First-principles data

rev-vdW-DF2 predicts that SiClI2* → SiI2* + Cl* on C49 TiSi2(021) (Si-terminated, a < c < b setting) (remark: the surface itself rearranges) has a magnitude of the transition state's imaginary frequency (rigid slab) of 105 cm-1, a net Bader charge on the adsorbate in the transition state of -1.00 e and a zero-point correction to the forward barrier of -0.03 eV.